DFT results

compound, symmetry, case, method, remark, result, lab value
Mg₂Al₂S₂Se₃, "P3̄m1, #164", -, HSE06+D3, -, a-axis length 3.803 Å; lattice constant c 15.78 Å; mass density 3.390 g/cm3; mean distance to the closest neighbouring atom 2.371 Å; shortest Al–neighbor distance in the first coordination shell 2.158 Å; longest Al–X distance (X = first-shell neighbor) 2.158 Å, -
ordered Ga₀.₂₅Al₀.₇₅As₀.₇₅Sb₀.₂₅, "R3m, #160", -, DFT-r2SCAN, -, a-axis length 8.206 Å; lattice constant c 10.04 Å; mass density 4.230 g/cm3; mean distance to the closest neighbouring atom 2.495 Å, -
In₃Te₄, "R3̄m, #166", -, rVV10, -, a-axis length 4.385 Å; lattice constant c 40.85 Å; mass density 6.260 g/cm3; mean distance to the closest neighbouring atom 3.008 Å; shortest Te–neighbor distance in the first coordination shell 2.940 Å; longest Te–X distance (X = first-shell neighbor) 3.280 Å, "a = 4.27, c = 40.9 Å (hR7)"
YAg₂Zn₂, "I4/mmm, #139", (110) in-plane biaxial strain of +1.2%, DFT-r2SCAN, -, a-axis length 4.106 Å; lattice constant c 11.55 Å; mass density 7.428 g/cm3; mean distance to the closest neighbouring atom 2.660 Å; shortest Ag–neighbor distance in the first coordination shell 2.643 Å; longest Ag–X distance (X = first-shell neighbor) 2.934 Å, -
ordered AgIn₀.₅Ga₀.₅Te₂, "I4̄, #82", at 4 gigapascals, DFT-HSE06, -, a-axis length 6.291 Å; lattice constant c 12.16 Å; mass density 6.283 g/cm3; mean distance to the closest neighbouring atom 2.641 Å; shortest Ga–neighbor distance in the first coordination shell 2.586 Å; longest Ga–X distance (X = first-shell neighbor) 2.586 Å, -
ordered Ba₀.₅Sr₀.₅AlGaO₄, "P3̄, #147", (0001) in-plane biaxial strain of -0.5%, DFT-r2SCAN, -, a-axis length 5.297 Å; lattice constant c 8.046 Å; mass density 4.640 g/cm3; mean distance to the closest neighbouring atom 1.907 Å; shortest O–neighbor distance in the first coordination shell 1.742 Å; longest O–X distance (X = first-shell neighbor) 1.839 Å, -
CoGaGe, "F4̄3m, #216", -, DFT-r2SCAN, -, a-axis length 5.586 Å; mass density 7.672 g/cm3; mean distance to the closest neighbouring atom 2.419 Å, -
ordered In₀.₈Ga₀.₂P, "Imm2, #44", -, DFT-r2SCAN, -, a-axis length 4.107 Å; lattice constant b 20.57 Å; lattice constant c 5.817 Å; mass density 4.620 g/cm3; mean distance to the closest neighbouring atom 2.479 Å, -
RuNi2Cu, P-6m2, -0.5% biaxial strain in the (11-20) plane, DFT-r2SCAN, -, a-axis length 2.568 Å; lattice constant c 8.068 Å; mass density 10.12 g/cm3; mean distance to the closest neighbouring atom 2.500 Å; shortest Ru–neighbor distance in the first coordination shell 2.514 Å; longest Ru–X distance (X = first-shell neighbor) 2.586 Å, -
Hf₂TiMnAl₃, "P6mm, #183", uniaxially strained by -1% along [112̄0], DFT-r2SCAN, doubtful, a-axis length 5.217 Å; lattice constant c 5.134 Å; mass density 7.468 g/cm3; mean distance to the closest neighbouring atom 2.662 Å; shortest Hf–neighbor distance in the first coordination shell 2.961 Å; longest Hf–X distance (X = first-shell neighbor) 3.295 Å, -
YScCSe, P-6m2, -, DFT-PBEsol, -, a-axis length 3.597 Å; lattice constant c 12.67 Å; mass density 5.260 g/cm3; mean distance to the closest neighbouring atom 2.519 Å, -
BaSnF4, Amm2, -, DFT-PBEsol, -, a-axis length 5.826 Å; lattice constant b 6.166 Å; lattice constant c 6.216 Å; mass density 4.939 g/cm3; mean distance to the closest neighbouring atom 2.321 Å; mean nearest-neighbour (NN) distance of barium for a coordination number of 8 2.663 Å, "BaSnF4 (tetragonal, P4/nmm): density = 5.15 g/cm³ (X-ray density)"
ordered In₀.₂₅Al₀.₇₅P, "P3m1, #156", -, DFT-r2SCAN, -, a-axis length 3.937 Å; lattice constant c 12.97 Å; mass density 3.047 g/cm3; mean distance to the closest neighbouring atom 2.392 Å, -
rock-salt ScP, Fm-3m, -, DFT-r2SCAN, -, a-axis length 5.324 Å; mass density 3.341 g/cm3; mean distance to the closest neighbouring atom 2.662 Å; mean nearest-neighbour (NN) distance of phosphorus for a coordination number of 6 2.662 Å, "a = 5.309 Å (NaCl type, 298 K), density = 3.364 g/cm³ (X-ray)"
Ga₃Al₂N₄P, "Cm, #8", -, DFT-r2SCAN, -, a-axis length 10.86 Å; lattice constant b 3.285 Å; lattice constant c 8.046 Å; mass density 4.691 g/cm3; mean distance to the closest neighbouring atom 1.967 Å; cell angle beta (conventional cell) 120.3 degrees, -
Zr₃Ti₃Ge₂Si, "P6̄2m, #189", -, DFT-r2SCAN, -, a-axis length 7.044 Å; lattice constant c 3.759 Å; mass density 6.071 g/cm3; mean distance to the closest neighbouring atom 2.681 Å, -
ordered K₀.₅Na₁.₅S₂O₅, "Pm, #6", -, DFT-PBEsol, doubtful, a-axis length 6.198 Å; lattice constant c 8.538 Å; cell angle beta (conventional cell) 103.9 degrees, -
H₅NBr₂, "Imm2, #44", at 2 gigapascals, HSE06+D3, -, a-axis length 5.644 Å; lattice constant b 5.801 Å; lattice constant c 7.010 Å; mass density 2.588 g/cm3; mean distance to the closest neighbouring atom 1.269 Å; shortest Br–neighbor distance in the first coordination shell 1.485 Å, -
MgZn₂Se₃, "I4̄m2, #119", -, DFT-r2SCAN, -, a-axis length 4.065 Å; lattice constant c 17.32 Å; mass density 4.549 g/cm3; mean distance to the closest neighbouring atom 2.479 Å; shortest Mg–neighbor distance in the first coordination shell 2.551 Å; longest Mg–X distance (X = first-shell neighbor) 2.551 Å, -
V4Cr, R-3m, -, DFT-r2SCAN, -, a-axis length 4.152 Å; lattice constant c 12.87 Å; mass density 6.635 g/cm3; mean distance to the closest neighbouring atom 2.512 Å; shortest V–neighbor distance in the first coordination shell 2.500 Å; longest V–X distance (X = first-shell neighbor) 2.931 Å, -
rock-salt lithium bromide, -, -, DFT-PBEsol, -, a-axis length 5.410 Å; mass density 3.643 g/cm3; mean distance to the closest neighbouring atom 2.705 Å; mean nearest-neighbour (NN) distance of lithium for a coordination number of 6 2.705 Å, "a = 5.5 Å (rock-salt, powder X-ray diffraction), density = 3.46 g/cm³ (rock-salt)"
L21 TaFe₂Al, -, -, DFT-r2SCAN, -, a-axis length 5.866 Å; mass density 10.52 g/cm3; mean distance to the closest neighbouring atom 2.540 Å; shortest Ta–neighbor distance in the first coordination shell 2.540 Å; longest Ta–X distance (X = first-shell neighbor) 2.540 Å, -
ordered GaP₀.₅Sb₀.₅, "P3m1, #156", uniaxially strained by +0.5% along [11̄00], DFT-r2SCAN, -, a-axis length 4.096 Å; lattice constant c 6.758 Å; mass density 4.958 g/cm3; mean distance to the closest neighbouring atom 2.444 Å; shortest P–neighbor distance in the first coordination shell 2.370 Å; longest P–X distance (X = first-shell neighbor) 2.471 Å, -
NaSr₂LaSe₄, "P2/m, #10", -, DFT-r2SCAN, -, a-axis length 7.519 Å; lattice constant b 4.405 Å; lattice constant c 7.547 Å; mass density 4.582 g/cm3; mean distance to the closest neighbouring atom 3.040 Å; cell angle beta (conventional cell) 108.8 degrees, -
ordered AlP₀.₅As₀.₅, "Pmc2₁, #26", at 4 gigapascals, DFT-r2SCAN, -, a-axis length 3.875 Å; lattice constant b 6.710 Å; lattice constant c 6.372 Å; mass density 3.204 g/cm3; mean distance to the closest neighbouring atom 2.357 Å; shortest Al–neighbor distance in the first coordination shell 2.337 Å, -
ZrW₂C, "P6₃/mmc, #194", -, DFT-r2SCAN, -, a-axis length 3.062 Å; lattice constant c 14.76 Å; mass density 13.05 g/cm3; mean distance to the closest neighbouring atom 2.361 Å, -
GaAlNP, "P3m1, #156", -, DFT-r2SCAN, -, a-axis length 3.514 Å; lattice constant c 5.800 Å; mass density 3.794 g/cm3; mean distance to the closest neighbouring atom 2.033 Å; shortest P–neighbor distance in the first coordination shell 2.262 Å; longest P–X distance (X = first-shell neighbor) 2.336 Å, -
ordered PbSe₀.₅Te₀.₅, "R3̄m, #166", -, DFT-PBEsol, -, a-axis length 4.434 Å; lattice constant c 21.71 Å; mass density 8.369 g/cm3; mean distance to the closest neighbouring atom 3.101 Å, -
CuZr₂, "C2/m, #12", -, DFT-r2SCAN, -, a-axis length 10.63 Å; lattice constant b 3.264 Å; lattice constant c 8.143 Å; mass density 6.989 g/cm3; mean distance to the closest neighbouring atom 2.651 Å; cell angle beta (conventional cell) 124.1 degrees, -
Al₂SSe₂, "Cc, #9", (010) in-plane biaxial strain of +2%, DFT-r2SCAN, -, a-axis length 11.88 Å; lattice constant b 6.572 Å; lattice constant c 7.509 Å; mass density 3.231 g/cm3; mean distance to the closest neighbouring atom 2.288 Å; shortest Se–neighbor distance in the first coordination shell 2.435 Å, -
MgBe2S3, Cc, -, DFT-r2SCAN, -, a-axis length 6.265 Å; lattice constant b 10.97 Å; lattice constant c 6.206 Å; mass density 2.272 g/cm3; mean distance to the closest neighbouring atom 2.161 Å; cell angle beta (conventional cell) 108.3 degrees, -
ordered W₀.₅Mo₀.₅N, "Amm2, #38", -, DFT-r2SCAN, -, a-axis length 2.858 Å; lattice constant b 5.742 Å; lattice constant c 9.890 Å; mass density 12.59 g/cm3; mean distance to the closest neighbouring atom 2.160 Å, -